{"formula": "AgHF2(11-20) surface", "sg": "#166", "case": "3.7 Å thick", "xc": "GGA-PBE", "electron affinity (EA) [eV]": 3.9}
{"formula": "willemite-II Si3N4", "sg": "I-43d", "xc": "PBE+D2", "remark": "doubtful: it includes the strain energy of another functional's geometry", "formation energy per atom [eV/atom]": -1.1, "lab value": "Si3N4 (β, P63): formation enthalpy -852 kJ/mol"}
{"formula": "TaNbCN", "sg": "#25", "case": "neutral hydrogen in an interstitial position, relative to the pure elements, supercell of 32 atoms", "xc": "PET-OMat-S (machine-learned potential)", "formation energy [eV]": 0.3}
{"formula": "W3Se5S", "case": "ultrathin sheet", "xc": "BLYP", "remark": "doubtful", "electron affinity (EA) [eV]": 3.2}
{"formula": "delafossite CuInO2", "sg": "R-3m", "case": "(10-10) surface, 4.8 Å film", "xc": "GGA-PBEsol", "work function Φ [eV]": 5.4}
{"formula": "NbVC(010) surface", "sg": "#11", "case": "7.5 Å thick", "xc": "SevenNet-0 (machine-learned potential)", "specific surface energy [J m⁻²]": 2.7}
{"formula": "YAgMg", "sg": "#157", "case": "neutral magnesium-on-silver antisite, relative to the pure elements, supercell of 27 atoms", "xc": "r2SCAN+D3(BJ)-ATM", "remark": "doubtful: it includes the strain energy of another functional's geometry", "formation energy [eV]": 0.1}
{"formula": "hexagonal close-packed Ru(10-10) surface", "case": "9.3 Å thick", "xc": "DFT-LDA", "density of states within about 0.2 eV of the Fermi energy [states/eV per atom]": 1.241}
{"formula": "HfSn2N4", "sg": "#11", "xc": "GGA-PBEsol", "calculated electronic band gap [eV]": 0.9}
{"formula": "KMgSb(100) surface", "sg": "#129", "case": "9.7 Å thick", "xc": "GGA-PBE", "IP [eV]": 3.5}
{"formula": "InGaAl2P4", "sg": "#160", "xc": "PBE+D3(BJ)", "isotropic shear modulus μ (Hill approximation) [GPa]": 43.66, "VRH Young's modulus [GPa]": 110.9, "elastic constant C11 [GPa]": 147.1, "elastic constant C12 [GPa]": 50.82, "elastic constant C13 [GPa]": 42.00, "elastic constant C33 [GPa]": 160.6}
{"formula": "HgInGaTe4", "sg": "#82", "case": "substitutional silicon impurity at the indium site, 1 out of 5", "xc": "GGA-PBE", "remark": "doubtful", "substitution energy E_sub [eV]": 1.3}